Simulation summary

ZrHfO$_{4}$ (space group No. 2), substitutional platinum impurity at the hafnium site (Pt$_{Hf}$), an ordered alloy by r2SCAN with HSE06 band edges → E$_{ZPL}$ (electron capture, initial charge -1) 2.84 eV, E$_{rel}$ (e⁻ capture at q = -1) 2.40 eV, mean phonon energy ħω for electron capture at q = -1 29 meV, classical electron capture barrier for charge state -1 0.02 eV
AlGa$_{3}$P$_{4}$ (space group No. 215), substitutional ruthenium impurity at the gallium site (Ru$_{Ga}$), an ordered alloy by hybrid DFT (HSE06) → E$_{ZPL}$ (electron capture, initial charge +1) 1.44 eV, E$_{rel}$ (e⁻ capture at q = +1) 0.21 eV, mean phonon energy ħω for electron capture at q = +1 33 meV, lower-bound Huang-Rhys factor for capture of an electron by the defect with charge +1 6.5, classical electron capture barrier for charge state +1 1.74 eV, PL band maximum ħω_max for radiative capture of a CBM electron in charge state +1 1.22 eV
zinc-blende GaP, manganese at an interstitial site (Mn$_{i}$) by DD-RSH-CAM (remark: a lower state may be missing; this method missed its lab check on levels) → zero-phonon line (ZPL) for hole capture at q = +1 1.77 eV, reorganisation energy λ for hole capture by a centre of charge +1 0.17 eV, mean phonon energy ħω for hole capture at q = +1 34 meV, lower-bound Huang-Rhys factor for capture of a hole by the defect with charge +1 5.1, classical barrier height E$_{b}$ for nonradiative h⁺ capture at q = +1 3.75 eV, vertical emission energy for radiative hole capture by the +1 state 1.60 eV
TiZrPb$_{2}$O$_{6}$ (space group No. 160), cobalt at an interstitial site (Co$_{i}$) by r2SCAN with HSE06 band edges (remark: a lower state may be missing) → zero-phonon line (ZPL) for hole capture at q = +1 2.38 eV, reorganisation energy λ for hole capture by a centre of charge +1 1.22 eV, mean phonon energy ħω for hole capture at q = +1 50 meV, classical barrier height E$_{b}$ for nonradiative h⁺ capture at q = +1 0.28 eV, luminescence band width at 300 K for capture of a hole by the defect with charge +1 0.67 eV
InAl3P4 (space group P-43m), Ir on In's site, an ordered alloy by DD-RSH-CAM → zero-phonon line (ZPL) for hole capture at q = -1 1.44 eV, reorganisation energy λ for hole capture by a centre of charge -1 0.26 eV, mean phonon energy ħω for hole capture at q = -1 38 meV, lower-bound Huang-Rhys factor for capture of a hole by the defect with charge -1 6.9, classical barrier height E$_{b}$ for nonradiative h⁺ capture at q = -1 1.36 eV, vertical emission energy for radiative hole capture by the -1 state 1.18 eV
ceria (CeO$_{2}$), substitutional cadmium impurity at the cerium site (Cd$_{Ce}$) by DD-RSH-CAM → E$_{ZPL}$ (electron capture, initial charge +1) 3.49 eV, E$_{rel}$ (e⁻ capture at q = +1) 1.37 eV, mean phonon energy ħω for electron capture at q = +1 98 meV, lower-bound Huang-Rhys factor for capture of an electron by the defect with charge +1 14.1, classical electron capture barrier for charge state +1 0.81 eV, PL band maximum ħω_max for radiative capture of a CBM electron in charge state +1 2.11 eV
MgZn3Se4 (space group P-43m), Rh on Zn's site, an ordered alloy by r2SCAN with HSE06 band edges → E$_{ZPL}$ (electron capture, initial charge +1) 2.05 eV, E$_{rel}$ (e⁻ capture at q = +1) 0.35 eV, mean phonon energy ħω for electron capture at q = +1 23 meV, lower-bound Huang-Rhys factor for capture of an electron by the defect with charge +1 15.2, classical electron capture barrier for charge state +1 2.09 eV, photoluminescence linewidth at 300 K for recombination of a conduction-band electron with the defect in charge state +1 0.32 eV
orthorhombic ZrPbO$_{3}$, substitutional molybdenum impurity at the zirconium site (Mo$_{Zr}$) by r2SCAN with HSE06 band edges → zero-phonon line (ZPL) for hole capture at q = +1 2.23 eV, reorganisation energy λ for hole capture by a centre of charge +1 0.90 eV, mean phonon energy ħω for hole capture at q = +1 73 meV, classical barrier height E$_{b}$ for nonradiative h⁺ capture at q = +1 0.50 eV, luminescence band width at 300 K for capture of a hole by the defect with charge +1 0.64 eV
rhombohedral Bi$_{2}$Te$_{3}$ (space group No. 166), substitutional niobium impurity at the bismuth site (Nb$_{Bi}$) by hybrid DFT (HSE06) (remark: a charge may not be stable; this method missed its lab check on levels) → E$_{ZPL}$ (electron capture, initial charge +1) 0.47 eV, E$_{rel}$ (e⁻ capture at q = +1) 0.13 eV, mean phonon energy ħω for electron capture at q = +1 14 meV, lower-bound Huang-Rhys factor for capture of an electron by the defect with charge +1 8.9, classical electron capture barrier for charge state +1 0.23 eV, PL band maximum ħω_max for radiative capture of a CBM electron in charge state +1 0.34 eV
luzonite AlGa$_{3}$As$_{4}$, substitutional chromium impurity at the aluminum site (Cr$_{Al}$), an ordered alloy by hybrid DFT (HSE06) (remark: this method missed its lab check on levels) → E$_{ZPL}$ (electron capture, initial charge 0) 0.93 eV, E$_{rel}$ (e⁻ capture at q = 0) 0.16 eV, mean phonon energy ħω for electron capture at q = 0 22 meV, lower-bound Huang-Rhys factor for capture of an electron by the defect with charge 0 6.9, classical electron capture barrier for charge state 0 0.96 eV, PL band maximum ħω_max for radiative capture of a CBM electron in charge state 0 0.77 eV
CdMg$_{3}$Te$_{4}$ (space group No. 215), substitutional bismuth impurity at the tellurium site (Bi$_{Te}$), an ordered alloy by r2SCAN+rVV10 with HSE06 band edges (remark: this method missed its lab check on levels) → E$_{ZPL}$ (electron capture, initial charge 0) 1.55 eV, E$_{rel}$ (e⁻ capture at q = 0) 0.39 eV, mean phonon energy ħω for electron capture at q = 0 24 meV, lower-bound Huang-Rhys factor for capture of an electron by the defect with charge 0 16.3, classical electron capture barrier for charge state 0 0.85 eV, photoluminescence linewidth at 300 K for recombination of a conduction-band electron with the defect in charge state 0 0.35 eV
AlGa$_{7}$As$_{8}$ (space group No. 216), substitutional barium impurity at the aluminum site (Ba$_{Al}$), an ordered alloy by DD-RSH-CAM (remark: this method missed its lab check on levels) → E$_{ZPL}$ (electron capture, initial charge 0) 0.91 eV, E$_{rel}$ (e⁻ capture at q = 0) 0.38 eV, mean phonon energy ħω for electron capture at q = 0 14 meV, lower-bound Huang-Rhys factor for capture of an electron by the defect with charge 0 27.2, classical electron capture barrier for charge state 0 0.18 eV, PL band maximum ħω_max for radiative capture of a CBM electron in charge state 0 0.53 eV
AlGaSb$_{2}$ (space group No. 115), iron at an interstitial site (Fe$_{i}$), an ordered alloy by DD-RSH-CAM (remark: a lower state may be missing; this method missed its lab check on levels) → E$_{ZPL}$ (electron capture, initial charge +2) 0.78 eV, E$_{rel}$ (e⁻ capture at q = +2) 0.39 eV, PL band maximum ħω_max for radiative capture of a CBM electron in charge state +2 0.38 eV, photoluminescence linewidth at 300 K for recombination of a conduction-band electron with the defect in charge state +2 0.34 eV
Al$_{3}$GaP$_{4}$ (space group No. 215), substitutional lead impurity at the aluminum site (Pb$_{Al}$), an ordered alloy by DD-RSH-CAM (remark: a lower state may be missing; this method missed its lab check on levels) → zero-phonon line (ZPL) for hole capture at q = 0 2.02 eV, reorganisation energy λ for hole capture by a centre of charge 0 0.25 eV, mean phonon energy ħω for hole capture at q = 0 39 meV, lower-bound Huang-Rhys factor for capture of a hole by the defect with charge 0 6.4, classical barrier height E$_{b}$ for nonradiative h⁺ capture at q = 0 3.14 eV, vertical emission energy for radiative hole capture by the 0 state 1.77 eV
Al$_{8}$SbAs$_{7}$ (space group No. 216), nitrogen at an interstitial site (N$_{i}$), an ordered alloy by r2SCAN with HSE06 band edges (remark: a lower state may be missing) → zero-phonon line (ZPL) for hole capture at q = -3 1.04 eV, reorganisation energy λ for hole capture by a centre of charge -3 0.07 eV, luminescence band width at 300 K for capture of a hole by the defect with charge -3 0.14 eV
InAlP2 (space group P-4m2), Au on In's site by hybrid DFT (HSE06) → zero-phonon line (ZPL) for hole capture at q = -2 1.23 eV, reorganisation energy λ for hole capture by a centre of charge -2 0.17 eV, mean phonon energy ħω for hole capture at q = -2 37 meV, lower-bound Huang-Rhys factor for capture of a hole by the defect with charge -2 4.4, classical barrier height E$_{b}$ for nonradiative h⁺ capture at q = -2 1.73 eV, vertical emission energy for radiative hole capture by the -2 state 1.07 eV